Calculated properties

Formula; System; Method; Remark; min(a_pc, b_pc, c_pc) [Å]; Intermediate axis length of the pseudocubic unit cell [Å]; max(a_pc, b_pc, c_pc) [Å]
Ce-doped tetragonal ZrO2 (P42/nmc) with 6.25% of the cation sites substituted; polar-phase (001) in-plane lattice, ε_∥ = +2%, this phase in its lowest-energy epitaxial orientation, single quasirandom Zr30Ce2O64 supercell; r2SCAN+rVV10; "not checked against measurements; the tetragonal cell is distorted, and is tetragonal only on average"; 5.153; 5.189; 5.394